DFT results

formula; symmetry; case; expt.; method; remark; work function [eV]
ZrSeTe; No. 164; 2D form, layer count 2; -; LDA; -; 5.21
Si2C(010) surface; No. 20; t_film = 7.3 Å; -; PBEsol; doubtful: the cells may differ in a second way, such as a distortion that only some of them made, so their differences needn't come from the stated change; 4.49
hcp Ag(0001) surface; -; t_film = 14.4 Å; Ag (Fm-3m): work function = 4.7 eV (clean surface); LDA+SOC; -; 4.83
W3Mo2(010) surface; No. 69; t_film = 6.7 Å; -; optB88-vdW; -; 5.10
Pt2GeSi(100) surface; No. 31; t_film = 3.6 Å; -; PBE; doubtful; 4.90
α-MoSi2(001) surface; -; t_film = 15.7 Å; MoSi2 (I4/mmm): work function = 4.73 eV; LDA; -; 4.68
Pt2SSe2Te(010) surface; No. 8; t_film = 7.6 Å; -; PBE; -; 5.01
GeCo; Pm-3m; (110) surface, 10.4 Å film; -; PBE; -; 4.60